* NiOBr (Pmmn, no. 59): LDA magnetization M 0.0 μB/atom
* Nb5Ir7 (Pmm2, no. 25): mTASK (remark: doubtful: the average over energy may be far from the value at the Fermi level itself, and can even change the other way) density of states N(E) averaged over approximately EF ± 0.4 eV 0.730 states/eV per atom